DFT results

gaseous ZrCpMe3⁺, doublet, cation of: (cyclopentadienyl)trimethylzirconium by ωB97X-D3(BJ) → shortest center-to-ligand Zr-C distance 2.172 Å, longest Zr(center)–C(ligand) distance 2.556 Å, bond angle ∠(C–Zr–C) 105 deg, minimum carbon–zirconium–cyclopentadienyl angle 111 deg, largest C–Zr–cyclopentadienyl angle 119 deg
gaseous ZrCpF2, name: (cyclopentadienyl)difluorozirconium by ωB97X-D3(BJ) → shortest center-to-ligand Zr-C distance 2.460 Å, longest Zr(center)–C(ligand) distance 2.507 Å, Zr(center)–F(ligand) distance 1.936 Å, angle between the Zr–Cp centroid vector and the Zr–F bond 121 deg, bond angle ∠(F–Zr–F) 117 deg
gaseous ZrCpBr3, name: tribromo(cyclopentadienyl)zirconium by ωB97X-D3(BJ) → shortest center-to-ligand Zr-C distance 2.466 Å, longest Zr(center)–C(ligand) distance 2.478 Å, Zr(center)–Br(ligand) distance 2.493 Å, smallest ∠(Br–Zr–Br) 105 deg, widest Br–Zr–Br angle 106 deg, minimum bromine–zirconium–cyclopentadienyl angle 113 deg
gaseous [ZrPh4]2 by PBE0-D3(BJ) → d_min(Zr-C), central atom to ligand 2.215 Å, longest zirconium-carbon distance from centre to ligand 2.514 Å, IAO net atomic charge on the central zirconium atom 1.34 e, Bader partial charge on the Zr centre 2.23 e, r(M···M) between the two central atoms 3.373 Å
gaseous [Zr(vinyl)4]2 by PBE0-D3(BJ) → d_min(Zr-C), central atom to ligand 2.172 Å, longest zirconium-carbon distance from centre to ligand 2.792 Å, IAO net atomic charge on the central zirconium atom 1.24 e, Bader partial charge on the Zr centre 2.21 e, r(M···M) between the two central atoms 3.196 Å
gaseous ZrEt4⁺, doublet, rearranged, cation of: tetraethylzirconium by ωB97X-D3(BJ) → distance between the closest pair of zirconium and carbon atoms 2.162 Å
gaseous ZrCp(NMe2)2, name: (cyclopentadienyl)bis(dimethylamido)zirconium by ωB97X-D3(BJ) → shortest center-to-ligand Zr-C distance 2.480 Å, longest Zr(center)–C(ligand) distance 2.540 Å, shortest center-to-ligand Zr-N distance 2.043 Å, longest Zr(center)–N(ligand) distance 2.066 Å, smallest Cp–Zr–N bond angle 120 deg, maximum Cp_cent–Zr–N angle 121 deg
gaseous ZrCpBr3⁺, doublet, cation of: tribromo(cyclopentadienyl)zirconium by ωB97X-D3(BJ) → shortest center-to-ligand Zr-C distance 2.543 Å, longest Zr(center)–C(ligand) distance 2.605 Å, shortest center-to-ligand Zr-Br distance 2.437 Å, longest Zr(center)–Br(ligand) distance 2.463 Å, smallest ∠(Br–Zr–Br) 108 deg, widest Br–Zr–Br angle 111 deg